{"formula": "Aurivillius-phase SrBi2Ta2O9", "sg": "Cmc21", "case": "Ba on Bi's site", "xc": "HSE06", "remark": "a further charge may be stable; not checked against measurements", "highest stable charge state [e]": 3, "lowest stable charge state [e]": -1}
{"formula": "ordered Sc0.125Al0.875N", "sg": "Cm", "case": "lithium on the scandium site, atomically ordered alloy", "xc": "r²SCAN with HSE06 band edges", "remark": "the carriers may be the host's own; a charge may not be stable; a further charge may be stable", "highest stable charge state [e]": 3}
{"formula": "tetragonal lead titanate", "case": "bromine on the oxygen site, at the 1b Wyckoff position with 1 Ti nearest neighbours, average distance 1.76 Å", "xc": "r²SCAN with HSE06 band edges", "remark": "a further charge may be stable; this method missed its lab check", "highest stable charge state [e]": 1, "lowest stable charge state [e]": 0.00}
{"formula": "monoclinic As2Se3", "sg": "P21/c", "case": "W on As's site, on the 4e site with 3 Se neighbours at a mean 2.43 Å", "xc": "DD-RSH-CAM", "remark": "a lower state may be missing", "highest stable charge state [e]": 2, "lowest stable charge state [e]": -1}
{"formula": "corundum-type gallium oxide", "case": "sulfur on the oxygen site", "xc": "DD-RSH-CAM", "remark": "a further charge may be stable", "highest stable charge state [e]": 6, "lowest stable charge state [e]": 0.00}
{"formula": "ordered Mg0.125Zn0.875Se", "sg": "F-43m", "case": "boron on the magnesium site, atomically ordered alloy", "xc": "HSE06", "remark": "this method missed its lab check", "highest stable charge state [e]": 1, "lowest stable charge state [e]": 0.00}
{"formula": "zircon (ZrSiO4)", "case": "potassium on the silicon site", "xc": "HSE06", "highest stable charge state [e]": 2, "lowest stable charge state [e]": -3}
{"formula": "rutile germanium dioxide", "case": "barium on the germanium site", "xc": "HSE06", "highest stable charge state [e]": 1, "lowest stable charge state [e]": -2}